Calculated properties

Task: estimate the r²SCAN on HSE06 geometries result for a vacant Si site (Va_Si) in β-silicon nitride (charge -3, spin 1/2, about Cs symmetry, nucleus: N with 3 Si at 1.73 Å, 2.81 Å from the atom with the most spin).
Answer: ¹⁴N nuclear quadrupole coupling constant -2.48 MHz and Voronoi atomic spin population ρ 0.014 electrons